Simulation summary

Within r2SCAN meta-GGA, GaPt3V12 (Pmmm) is found to have a magnetic moment of 0.00 μB per atom.